Q: What does LAK on r²SCAN geometries give for a Ga atom (neighbours O at 1.86, 1.87, 1.99 and 2.02 Å; H at 1.65 Å; nearest metal Zn at 2.93 Å; 1.65 Å from the defect) at an O vacancy holding one H (charge -1; as H on metal; the missing O was bonded to 3 In and 1 Ga; nearest metals Ga at 2.0 Å, Ga at 2.2 Å, In at 2.3 Å, In at 2.3 Å and In at 2.9 Å) in amorphous InGaZnO₄ (a-InGaZnO₄) (remark: such values missed their lab check; a learned potential made the glass; metals trap two of the electrons, and in HSE06 such forms are almost never as stable as charge +1; includes a lasting rearrangement of the glass)?
A: The quadrupole coupling C_Q of ⁷¹Ga is -24.5 MHz and the field-gradient asymmetry η is 0.65.